Computed values

formula	space group	functional	remark	ΔEf [eV per atom]	expt.
monoclinic Ba2Mg4SbAs3	Cm, monoclinic	DFT (PBEsol)	-	-0.90	-
RuCoSi2	P4/mmm	DFT (r2SCAN)	doubtful: it includes the strain energy of another functional's geometry	-0.42	-
trigonal TaHfC2	P-3m1, trigonal	DFT (PBEsol)	-	-0.41	-
GaAl3Sb2As2	P-4m2	DFT (PBEsol)	-	-0.24	-
tetragonal YScAl2N4	P4mm, tetragonal	DFT-LDA	doubtful: it includes the strain energy of another functional's geometry	-1.74	-
orthorhombic TiHfSiGe	Cmm2, orthorhombic	DFT (PBEsol)	-	-0.54	-
CsO3Cl	R3m	DFT (r2SCAN)	-	-0.85	formation enthalpy = -411.7 kJ/mol (298.15 K)
tetragonal NaAlSi	P4/nmm, tetragonal	PBE+D3(BJ)	-	-0.11	-